| Formula | Space group | System | Theory | Remark | net spin moment [μB per atom] |
|---|---|---|---|---|---|
| Ru2FePd5 | I4/mmm | - | DFT (LDA) | not the ground state | 0.43 |
| MoVS2Se2 | P3m1 | under 1 GPa | optB86b-vdW | - | 0.13 |
| YCo2Ag | P4/mmm | - | WC | - | 0.41 |
| CoPt8 | I4/mmm | - | DFT (r2SCAN) | - | 0.46 |
| TiV2S4Se2 | P-3m1 | constrained to the TiSn2S4Se2 lattice | r2SCAN+rVV10 | - | 0.23 |
| CoNi3Te4O4 | I4mm | - | DFT (PBEsol) | - | 0.10 |
| Zr2VMn | R-3m | - | HSEsol | doubtful: the run may have ended in a false, metastable or unconverged electronic or spin state | 0.00 |
| Rb2CuBr3Cl | Amm2 | constrained to the Rb2AgBr3Cl lattice | hybrid DFT (HSE06) | - | 0.14 |
| MnGa | P213 | constrained to the MnSi lattice | DFT (r2SCAN) | - | 1.36 |
| MnCu4In | F-43m | under uniaxial strain of +3% in the [110] direction, other dimensions fixed | DFT (r2SCAN) | - | 0.71 |
| Mn5Fe3N2 | I4/mmm | - | DFT (r2SCAN) | - | 2.52 |
| MgMnCr4Se8 | F-43m | - | hybrid DFT (HSE06) | - | 1.21 |